{"compound": "hexagonal YAlO3", "space_group": "P63/mmc", "system": "-0.8% uniaxial strain along [1-100]", "method": "r2SCAN", "hole effective mass (harmonic mean over directions) [m0]": 1.230, "strain energy [meV atom⁻¹]": 0.471, "axial stress under uniaxial loading (tensile positive) [GPa]": -1.433}
{"compound": "NaPO3", "space_group": "R3m", "system": "on the lattice of AgPO3", "method": "r2SCAN", "hole effective mass (harmonic mean over directions) [m0]": 2.079}
{"compound": "barium titanium trisulfide", "space_group": "R3m", "method": "SCAN", "hole effective mass (harmonic mean over directions) [m0]": 0.535, "Hill shear modulus [GPa]": 34.47, "polycrystalline Young's modulus (Hill) [GPa]": 88.70, "energy relative to the Amm2 phase [meV atom⁻¹]": -1.19, "isotropic Poisson ratio (VRH)": 0.287}
{"compound": "Ca2Zn5O7", "space_group": "R3m", "method": "vdW-DF-cx", "hole effective mass (harmonic mean over directions) [m0]": 0.957}
{"compound": "Sc3InN4", "space_group": "Cmmm", "system": "-2.4% biaxial strain in the (001) plane", "method": "PBEsol", "hole effective mass (harmonic mean over directions) [m0]": 0.382, "strain energy [meV atom⁻¹]": 19.52, "half-trace of the in-plane stress tensor (compression negative) [GPa]": -11.72}
{"compound": "Hf2Zr2S7Se", "space_group": "Cm", "method": "r2SCAN", "hole effective mass (harmonic mean over directions) [m0]": 0.508}
{"compound": "InGa2AlO6", "space_group": "Cm", "system": "+1% uniaxial deformation along [010]", "method": "LDA", "hole effective mass (harmonic mean over directions) [m0]": 2.901}
{"compound": "SnMgO2", "space_group": "P4mm", "method": "LDA+U", "remark": "doubtful", "hole effective mass (harmonic mean over directions) [m0]": 1.677}
{"compound": "HfTi3S8", "space_group": "I-42m", "method": "PBE", "hole effective mass (harmonic mean over directions) [m0]": 0.388}
{"compound": "CO2", "space_group": "P6222", "system": "at 3 GPa", "method": "r2SCAN", "remark": "doubtful", "hole effective mass (harmonic mean over directions) [m0]": 1.687}
{"compound": "cubic boron nitride", "system": "external pressure of 3 GPa", "method": "MS2", "hole effective mass (harmonic mean over directions) [m0]": 0.522}
{"compound": "2H-copper(I) gallium oxide", "system": "biaxial ε∥ = +1.5%, (0001) plane", "method": "PBEsol", "remark": "doubtful", "hole effective mass (harmonic mean over directions) [m0]": 3.422}
{"compound": "Sc2GaAlO6", "space_group": "Cm", "system": "-1.5% uniaxial strain along [100]", "method": "optB88-vdW", "remark": "doubtful", "hole effective mass (harmonic mean over directions) [m0]": 1.746}
{"compound": "orthorhombic germanium(II) selenide", "method": "rev-vdW-DF2", "remark": "doubtful", "hole effective mass (harmonic mean over directions) [m0]": 0.586}
{"compound": "KLi2BN2", "space_group": "I4/mmm", "method": "r2SCAN", "hole effective mass (harmonic mean over directions) [m0]": 1.225}
{"compound": "m-hafnium(IV) oxide", "system": "biaxial ε∥ = -0.75%, (001) plane", "method": "PBEsol", "remark": "doubtful", "hole effective mass (harmonic mean over directions) [m0]": 2.671}